DFT results

With DFT (PBEsol), we obtain for Pt2GaSb (space group Pmn21) (+2.4% biaxial strain in the (001) plane) a largest Sb–ligand distance in the first coordination shell of 2.871 angstrom and a strain perpendicular to the (001) plane of -3.019 %.

Calculations on ordered Sb2Se0.5Te2.5 (space group No. 1) (+2% isotropic strain within the (100) plane) with r2SCAN+D3(BJ) yield a largest Sb–ligand distance in the first coordination shell of 3.249 angstrom and a strain perpendicular to the (100) plane of -0.932 %.

Calculations on ordered GaP0.25As0.5Sb0.25 (space group No. 38) (uniaxial strain ε = -2% along [010]) with DFT (PBE) yield a largest Sb–ligand distance in the first coordination shell of 2.606 angstrom and a strain averaged over the two transverse directions of 0.445 %.

Calculations on Ni3Sn2Sb2 (space group C2/m) (+2% biaxial strain in the (100) plane) with DFT (PBEsol) yield a largest Sb–ligand distance in the first coordination shell of 2.669 angstrom and a strain perpendicular to the (100) plane of -1.998 %.

Calculations on InSb (space group Pmmn) (+1% biaxial strain in the (100) plane) with DFT (PBE) yield a largest Sb–ligand distance in the first coordination shell of 3.104 angstrom and a strain perpendicular to the (100) plane of -0.975 %.

Calculations on Al3AsSb2 (space group No. 44) (-1% isotropic strain within the (001) plane) with DFT (PBE) yield a largest Sb–ligand distance in the first coordination shell of 2.685 angstrom and a strain perpendicular to the (001) plane of 0.942 %.

Calculations on SbFeO2F2 (space group C2/c) (at 2 GPa) with DFT (r2SCAN) yield a largest Sb–ligand distance in the first coordination shell of 2.177 angstrom and a relative volume change of -2.841 %.

Calculations on ordered In1.5Al0.5NSb (space group No. 25) (uniaxial strain ε = -2.4% along [010]) with DFT (PBEsol) yield a largest Sb–ligand distance in the first coordination shell of 3.298 angstrom and a strain averaged over the two transverse directions of 0.995 %.

Calculations on Ge2BiSb3Te8 (space group Cm) (-3% uniaxial strain along [010]) with DFT (PBEsol) yield a largest Sb–ligand distance in the first coordination shell of 3.259 angstrom and a strain averaged over the two transverse directions of 0.991 %.

With r2SCAN+D3(BJ), we obtain for orthorhombic Sb2Se3 (space group Pnma) (-2.25% biaxial strain in the (100) plane) a largest Sb–ligand distance in the first coordination shell of 2.992 angstrom and a strain perpendicular to the (100) plane of 2.595 %.

Calculations on ordered In0.25Ga0.5Al0.25Sb0.5As0.5 (space group No. 8) (P = 0.5 GPa) with DFT (PBE) yield a largest Sb–ligand distance in the first coordination shell of 2.821 angstrom and a relative volume change of -0.982 %.

Calculations on Al3As2Sb (space group No. 8) (+3% isotropic strain within the (001) plane) with DFT (r2SCAN) yield a largest Sb–ligand distance in the first coordination shell of 2.682 angstrom and a strain perpendicular to the (001) plane of -2.291 %.